According to r²SCAN+rVV10, S-substituted monoclinic WO₃(001) (3.7 O/nm² replaced, initially bare surface) (1.08 nm² supercell) has a N_broken (back bonds, per cell) of 0.

According to r²SCAN on HSE06 geometries, gold at a substitutional site paired with an interstitial lithium atom (Au_{Si}–Liᵢ) in diamond cubic elemental silicon in No. 227 (charge 0, spin 1, about C3v symmetry, nucleus: Au with 4 Si at 2.36 to 2.45 Å and 1 Li at 2.48 Å, part of the defect and with the most spin) (remark: the ground state is unsure) has a spin density integrated over the atom's Voronoi cell of 0.330 electrons.

According to PBEsol (partly with r²SCAN force constants) + T-matrix, an interstitial iron atom (Feᵢ) in wurtzite zinc monoxide in No. 186 (+3 charge state with 5 unpaired e⁻) (remark: not checked against measurements; the defect's scattering is probably a little low; a charged defect's resonance can depend on the cell's size; leaves out scattering by the defect's spin or reorientation) has a f_res,min from the phonon scattering phase shifts, sharp or broad resonance of 1.9 THz.

According to PBEsol on HSE06 geometries, Cl on C's site next to vanadium (V, which isn't a vacancy) on Si's site in 4H-SiC in P63mc (4H polytype, charge 0, spin 1, on the quasi-cubic site of C and the quasi-cubic site of Si, about Cs symmetry, nucleus: V with 4 C at 1.98 to 2.46 Å and 1 Cl at 2.35 Å, part of the defect and with the most spin) (remark: not checked against measurements) has a ⁵¹V quadrupolar coupling constant of -5.56 MHz.